Computed values

wurtzite Al0.75Sc0.25N with Mg on 2.08% of the cation sites and O on 2.08% of the anion sites, stress-free, one quasi-random Al35Sc12MgN47O cell by r2SCAN -> basal-plane static dielectric constant at fixed strain 9.08, static relative permittivity ε_r along c at constant strain 12.01
Ca-Si co-doped wurtzite GaN with 12.5% Ca and 12.5% Si on the cation sites, stress-free, one quasi-random Ga36Ca6Si6N48 cell by HSE06 (remark: not checked against measurements) -> basal-plane static dielectric constant at fixed strain 10.19, static relative permittivity ε_r along c at constant strain 10.84
wurtzite Al₀.₆₇Sc₀.₃₃N doped with 8.33% La on the cation sites, (0001) film at 0% biaxial strain, one quasi-random Al28Sc16La4N48 cell by r2SCAN+rVV10 (remark: not checked against measurements) -> basal-plane static dielectric constant at fixed strain 11.27, static relative permittivity ε_r along c at constant strain 15.11
wurtzite GaN doped with 50% Sc on the cation sites, (0001) film at -1% biaxial strain, one quasi-random Ga24Sc24N48 cell by LDA (remark: not checked against measurements) -> basal-plane static dielectric constant at fixed strain 11.31, static relative permittivity ε_r along c at constant strain 15.19
wurtzite GaN doped with 8.33% B on the cation sites, (0001) film at 0% biaxial strain, one quasi-random Ga44B4N48 cell by LDA (remark: not checked against measurements) -> basal-plane static dielectric constant at fixed strain 9.83, static relative permittivity ε_r along c at constant strain 10.93
Sr-Si co-doped wurtzite GaN with 8.33% Sr and 8.33% Si on the cation sites, stress-free, one quasi-random Ga40Sr4Si4N48 cell by LDA (remark: not checked against measurements) -> basal-plane static dielectric constant at fixed strain 10.69, static relative permittivity ε_r along c at constant strain 12.44
wurtzite-phase Al₀.₇₅Sc₀.₂₅N in which phosphorus occupies 2.08% of the anion positions, stress-free, one quasi-random Al36Sc12PN47 cell by HSE06 -> basal-plane static dielectric constant at fixed strain 9.07, static relative permittivity ε_r along c at constant strain 12.27
wurtzite GaN with Lu on 8.33% of the cation sites, (0001) film at +2% biaxial strain, one quasi-random Ga44Lu4N48 cell by r2SCAN (remark: not checked against measurements) -> basal-plane static dielectric constant at fixed strain 10.54, static relative permittivity ε_r along c at constant strain 11.70
wurtzite Zn₀.₆₇Mg₀.₃₃O doped with Ce (2.08% of cation sites), charge-compensated by cation vacancies (2.08% of cation sites), stress-free, one quasi-random Zn30Mg16CeO48 cell by LDA (remark: not checked against measurements) -> basal-plane static dielectric constant at fixed strain 9.03, static relative permittivity ε_r along c at constant strain 9.31
wurtzite Al0.67Sc0.33N with As on 2.08% of the anion sites, stress-free, one quasi-random Al32Sc16N47As cell by r2SCAN+rVV10 -> basal-plane static dielectric constant at fixed strain 9.73, static relative permittivity ε_r along c at constant strain 13.43
wurtzite Al₀.₇₅Sc₀.₂₅N doped with 12.5% In on the cation sites, stress-free, one quasi-random Al30Sc12In6N48 cell by LDA -> basal-plane static dielectric constant at fixed strain 9.82, static relative permittivity ε_r along c at constant strain 12.66
Zn-Ta co-doped wurtzite AlN with 4.17% Zn and 2.08% Ta on the cation sites, stress-free, one quasi-random Al45Zn2TaN48 cell by r2SCAN -> basal-plane static dielectric constant at fixed strain 8.11, static relative permittivity ε_r along c at constant strain 9.71
wurtzite AlN doped with 8.33% Gd on the cation sites, (0001) film at -1% biaxial strain, one quasi-random Al44Gd4N48 cell by r2SCAN (remark: not checked against measurements) -> basal-plane static dielectric constant at fixed strain 8.45, static relative permittivity ε_r along c at constant strain 10.11
Mg-Si co-doped wurtzite AlN with 8.33% Mg and 8.33% Si on the cation sites, (0001) film at +1% biaxial strain, one quasi-random Al40Mg4Si4N48 cell by r2SCAN (remark: not checked against measurements) -> basal-plane static dielectric constant at fixed strain 8.16, static relative permittivity ε_r along c at constant strain 9.52
Li-Ta co-doped wurtzite GaN with 12.5% Li and 12.5% Ta on the cation sites, stress-free, one quasi-random Ga36Li6Ta6N48 cell by HSE06 (remark: not checked against measurements) -> basal-plane static dielectric constant at fixed strain 11.26, static relative permittivity ε_r along c at constant strain 20.50
wurtzite GaN with Y on 33.3% of the cation sites, (0001) film at +1% biaxial strain, one quasi-random Ga32Y16N48 cell by r2SCAN+rVV10 (remark: not checked against measurements) -> basal-plane static dielectric constant at fixed strain 11.84, static relative permittivity ε_r along c at constant strain 15.82